{"compound": "CaCoRuP2", "space_group": "I-4m2, no. 119", "system": "Ru-99 Moessbauer spectrometry", "method": "DFT (r2SCAN)", "ruthenium isomer shift referenced to metallic ruthenium [mm/s]": -0.27, "eQV_zz(Ru) [mm/s]": 0.17, "electric field gradient (EFG) Vzz at ruthenium nuclei [×10²¹ V/m²]": 2.15, "EFG asymmetry parameter η at the Ru site": 0.00}
{"compound": "Sr2RuRh3Si4", "space_group": "P-4m2", "system": "99Ru Mössbauer spectrum", "method": "DFT (r2SCAN)", "ruthenium isomer shift referenced to metallic ruthenium [mm/s]": -0.34, "eQV_zz(Ru) [mm/s]": 0.30, "electric field gradient (EFG) Vzz at ruthenium nuclei [×10²¹ V/m²]": 3.91, "EFG asymmetry parameter η at the Ru site": 0.00}
{"compound": "Y3Ru3InGa8", "space_group": "Pm-3m, no. 221", "system": "Ru-99 Moessbauer spectrometry", "method": "DFT (r2SCAN)", "ruthenium isomer shift referenced to metallic ruthenium [mm/s]": -0.44, "eQV_zz(Ru) [mm/s]": 0.23, "electric field gradient (EFG) Vzz at ruthenium nuclei [×10²¹ V/m²]": 3.01, "EFG asymmetry parameter η at the Ru site": 0.00}
{"compound": "La3Ru2Al3", "space_group": "C2/m, no. 12", "system": "Ru-99 Moessbauer spectrometry", "method": "DFT (r2SCAN)", "ruthenium isomer shift referenced to metallic ruthenium [mm/s]": -0.18, "eQV_zz(Ru) [mm/s]": 1.49, "electric field gradient (EFG) Vzz at ruthenium nuclei [×10²¹ V/m²]": 19.2, "EFG asymmetry parameter η at the Ru site": 0.70}
{"compound": "Hf3Ru2Zn", "space_group": "P4/mmm", "system": "99Ru Mössbauer spectrum", "method": "DFT (r2SCAN)", "ruthenium isomer shift referenced to metallic ruthenium [mm/s]": -0.04, "eQV_zz(Ru) [mm/s]": -0.07, "electric field gradient (EFG) Vzz at ruthenium nuclei [×10²¹ V/m²]": -0.85, "EFG asymmetry parameter η at the Ru site": 0.00}
{"compound": "VRuRhAl", "space_group": "F-43m, no. 216", "system": "Ru-99 Moessbauer spectrometry", "method": "DFT (r2SCAN)", "ruthenium isomer shift referenced to metallic ruthenium [mm/s]": -0.24, "eQV_zz(Ru) [mm/s]": 0.00}
{"compound": "MgRuSi", "space_group": "I4mm", "system": "99Ru Mössbauer spectrum", "method": "DFT (r2SCAN)", "ruthenium isomer shift referenced to metallic ruthenium [mm/s]": -0.39, "eQV_zz(Ru) [mm/s]": -0.15, "electric field gradient (EFG) Vzz at ruthenium nuclei [×10²¹ V/m²]": -1.88, "EFG asymmetry parameter η at the Ru site": 0.00}
{"compound": "Y3Ru2Ga3", "space_group": "Cmcm, no. 63", "system": "Ru-99 Moessbauer spectrometry", "method": "DFT (r2SCAN)", "ruthenium isomer shift referenced to metallic ruthenium [mm/s]": -0.30, "eQV_zz(Ru) [mm/s]": 0.38, "electric field gradient (EFG) Vzz at ruthenium nuclei [×10²¹ V/m²]": 4.94, "EFG asymmetry parameter η at the Ru site": 0.12}
{"compound": "LaRuGeSi2", "space_group": "I4mm", "system": "99Ru Mössbauer spectrum", "method": "DFT (r2SCAN)", "ruthenium isomer shift referenced to metallic ruthenium [mm/s]": -0.19, "eQV_zz(Ru) [mm/s]": -0.13, "electric field gradient (EFG) Vzz at ruthenium nuclei [×10²¹ V/m²]": -1.73, "EFG asymmetry parameter η at the Ru site": 0.00}
{"compound": "MgRuIrSb", "space_group": "F-43m, no. 216", "system": "Ru-99 Moessbauer spectrometry", "method": "DFT (r2SCAN)", "ruthenium isomer shift referenced to metallic ruthenium [mm/s]": -0.79, "eQV_zz(Ru) [mm/s]": 0.00}
{"compound": "Hf3NiRu2GaAl2", "space_group": "Amm2, no. 38", "system": "Ru-99 Moessbauer spectrometry", "method": "DFT (r2SCAN)", "ruthenium isomer shift referenced to metallic ruthenium [mm/s]": 0.07, "eQV_zz(Ru) [mm/s]": 0.60, "electric field gradient (EFG) Vzz at ruthenium nuclei [×10²¹ V/m²]": 7.71, "EFG asymmetry parameter η at the Ru site": 0.21}
{"compound": "Cr5Co6Ru", "space_group": "Cmmm, no. 65", "system": "Ru-99 Moessbauer spectrometry", "method": "DFT (r2SCAN)", "ruthenium isomer shift referenced to metallic ruthenium [mm/s]": 0.08, "eQV_zz(Ru) [mm/s]": 0.04, "electric field gradient (EFG) Vzz at ruthenium nuclei [×10²¹ V/m²]": 0.52, "EFG asymmetry parameter η at the Ru site": 0.55}
{"compound": "Hf6RuBi2", "space_group": "P-62m, no. 189", "system": "Ru-99 Moessbauer spectrometry", "method": "DFT (r2SCAN)", "ruthenium isomer shift referenced to metallic ruthenium [mm/s]": 0.28, "eQV_zz(Ru) [mm/s]": 1.36, "electric field gradient (EFG) Vzz at ruthenium nuclei [×10²¹ V/m²]": 17.5, "EFG asymmetry parameter η at the Ru site": 0.00}
{"compound": "AcSnRuO6", "space_group": "P-31c", "system": "99Ru Mössbauer spectrum", "method": "DFT (r2SCAN)", "ruthenium isomer shift referenced to metallic ruthenium [mm/s]": 0.07, "eQV_zz(Ru) [mm/s]": 0.07, "electric field gradient (EFG) Vzz at ruthenium nuclei [×10²¹ V/m²]": 0.85, "EFG asymmetry parameter η at the Ru site": 0.30}
{"compound": "Ho4RuBr5", "space_group": "P42/nnm, no. 134", "system": "Ru-99 Moessbauer spectrometry", "method": "r²SCAN+rVV10", "ruthenium isomer shift referenced to metallic ruthenium [mm/s]": 0.22, "eQV_zz(Ru) [mm/s]": -0.06, "electric field gradient (EFG) Vzz at ruthenium nuclei [×10²¹ V/m²]": -0.83, "EFG asymmetry parameter η at the Ru site": 0.34}
{"compound": "YRu4Si2", "space_group": "P42/mnm, no. 136", "system": "Ru-99 Moessbauer spectrometry", "method": "DFT (r2SCAN)", "ruthenium isomer shift referenced to metallic ruthenium [mm/s]": -0.14, "eQV_zz(Ru) [mm/s]": 0.24, "electric field gradient (EFG) Vzz at ruthenium nuclei [×10²¹ V/m²]": 3.14, "EFG asymmetry parameter η at the Ru site": 0.48}